Within RPBE+D4, H at the coincidence interface of Mo(110) with two sheets of graphene (one solute atom per 1.12 nm², matched at 16:22 surface cells, rotated by 6.2°, graphene strained by -0.1% and -2.6%) (remark: the same calculation in r2SCAN missed its lab check; an idealized interface, with no sites tried inside the graphene; its dispersion energy is unsure; its electronic state is unsure) is found to have a W_sep(with solute) − W_sep(clean) per solute atom (Rice-Wang, solute on the graphene fracture surface) of 1.78 eV.
Within r2SCAN, an O atom (bonded to 2 In, 1 Ga and 1 Zn; 3.45 Å from the defect) at an O vacancy (charge 0; the missing O was bonded to 2 In, 1 Ga and 1 Zn; nearest metals Zn at 1.4 Å, In at 1.8 Å, In at 2.3 Å, Ga at 2.7 Å and Ga at 3.8 Å) in amorphous mixed oxide of indium, gallium and zinc in the atomic proportions 2:3:1 (remark: not checked against measurements; a learned potential made the glass; with the core hole its sign may differ) is found to have an initial-state oxygen 1s core-electron binding energy minus its mean value in the film without defects of -0.06 eV and an initial-state ΔBE(O 1s) vs. the same atom without the defect of -0.13 eV.
Within r2SCAN+rVV10//rev-vdW-DF2, Ni(CH3C(O)CHC(CH2)O)(acac) adsorbed on Al-terminated NiAl(100) (acac: acetylacetonate) (remark: the same calculation in rev-vdW-DF2 missed its lab check; some starts fell apart, so it may be short-lived) is found to have a formation energy (reference phases: Ni(s), CH4(g), H2O(g), H2(g)) of 5.42 eV.
gaseous SiMe3(CF3) (name: trimethyl(trifluoromethyl)silane) was studied in binary-encounter-Bethe (BEB) theory on G0W0 levels//ωB97X-D3(BJ) (remark: not checked against measurements), where its k_ion (Maxwellian electrons, k_BT = 2 eV) equals 1.6e-16 m³/s, its k_ion (Maxwellian electrons, k_BT = 3 eV) equals 1.8e-15 m³/s, its k_ion (Maxwellian electrons, k_BT = 5 eV) equals 1.5e-14 m³/s and its k_ion (Maxwellian electrons, k_BT = 10 eV) equals 9.6e-14 m³/s.
The band of the symmetric stretch of H bonded to Mo and Si (mixed with the antisymmetric stretch of H bonded to Mo and Si; 2 modes per cell) at the reacting site before the step SiH2Cl* → SiH2* + Cl* (earlier: SiH2Cl2 dissociates at its bond to Cl) on bare Mo(110) (1.1 nm² cell) was studied in rev-vdW-DF2 (remark: such values missed their lab check in r2SCAN+rVV10), where its intensity-weighted centroid of the harmonic frequencies equals 1484 cm^-1.
A substitutional Ta impurity at the Al site in α-Al2O3 (R-3c) (charge 0, spin 1, about C3 symmetry, nucleus: Al with 6 O at 1.84 to 1.98 Å, 3.57 Å from the atom with the most spin, mean of 3 alike) was studied in HSE06 (remark: the sign means little, as η is near 1), where its quadrupole coupling constant C_Q(²⁷Al) equals 2.38 MHz and its asymmetry of the EFG tensor equals 0.98.
Within r2SCAN+rVV10//rev-vdW-DF2, decomposition of Zn(Me-amd)(C2H5)* to Zn(Me-amd)* + C2H5* on nickel (111) (Me-amd: N,N'-dimethylacetamidinate) (remark: the same calculation in rev-vdW-DF2 missed its lab check; only an estimate, as no saddle converged) is found to have a barrier height from the adsorbed reactant to the transition state of 0.63 eV and an apparent activation energy relative to the gas-phase reactant of -2.26 eV.
gaseous CuO2 (name: copper dioxide) was studied in G0W0@ωB97X-D3(BJ)//ωB97X-D3(BJ) (remark: not checked against measurements; a ground state's spin is unsure), where its binding energy of occupied level 13 counted down from the HOMO, degenerate levels counted once equals 15.1 eV, its binding energy of occupied level 14 counted down from the HOMO, degenerate levels counted once equals 15.5 eV, its binding energy of occupied level 15 counted down from the HOMO, degenerate levels counted once equals 16.0 eV, its binding energy of occupied level 16 counted down from the HOMO, degenerate levels counted once equals 27.8 eV and its binding energy of occupied level 17 counted down from the HOMO, degenerate levels counted once equals 30.6 eV.
An O atom (bonded to 4 Zn; 3.84 Å from the defect) at an O vacancy with one H 2.1 Å away (charge -1; as H on metal; the missing O was bonded to 1 Ga and 2 Zn; the metals nearest to the vacant site are Ga at 1.5 Å, Zn at 1.6 Å, Zn at 1.9 Å, Ga at 3.3 Å and Zn at 3.4 Å) in amorphous mixed oxide of indium, gallium and zinc in the atomic proportions 1:1:4 was studied in r2SCAN (remark: not checked against measurements; a learned potential made the glass; it may ionize in a larger cell; metals trap two of the electrons, and in HSE06 such forms are almost never as stable as charge +1; without the cell's charged background, about 0.2 eV higher per unit of positive charge; with the core hole its sign may differ), where its initial-state oxygen 1s core-electron binding energy minus its mean value in the film without defects equals -0.04 eV and its initial-state ΔBE(O 1s) vs. the same atom without the defect equals -0.03 eV.
the reaction Ru(C2H5)Cp(CO)2* + O* → Ru(C2H5)(CO)2* + cyclo[CH(O)CHCHCHCH]* on Ru(0001) precovered with 5.0 O per nm² (slab cell with a surface area of 1.59 nm²) was studied in r2SCAN+rVV10//rev-vdW-DF2 (remark: the same calculation in rev-vdW-DF2 missed its lab check on clean surfaces' barriers; the barrier may be too high, as the path starts above the reactants' lowest state; only an estimate, as no saddle converged; the clean surface's cell may differ in width; the clean surface's value is doubtful), where its ΔE_a,app (covered − clean), with gas-phase reference states equals 1.37 eV.
the gas-phase abstraction Rh(MeCp)(chd) + Br → Rh(cyclo[CH2CHCHCHCHCH])(MeCp) + HBr (chd: 1,3-cyclohexadiene) was studied in transition-state theory with Eckart tunneling on ωB97M-V//ωB97X-D3(BJ) (remark: not checked against measurements; overstated, as the saddle lies below the reactants), where its log10 rate constant (cm3 molecule-1 s-1, 100 °C, high-P limit) equals -11.6, its log10 rate constant (cm3 molecule-1 s-1, 200 °C, high-P limit) equals -11.8, its log10 rate constant (cm3 molecule-1 s-1, 300 °C, high-P limit) equals -11.8 and its log10 rate constant (cm3 molecule-1 s-1, 400 °C, high-P limit) equals -11.8.
Within HSE06, an In atom (bonded to 5 O at 2.11 to 2.20 Å; 5.0 Å from the defect's centre; 2.9 Å into the amorphous InGaZn4O7 from the interface) at an O vacancy with added 2 H (charge +4; 2.0 Å into the amorphous InGaZn4O7 from the interface) in a stack of a-HfO2/a-InGaZn4O7 stack (remark: one small model of the interface; includes a wider rearrangement of the stack; the passivant doesn't stay bonded at the defect) is found to have an IAO partial charge on In in the ground state of 1.10 e.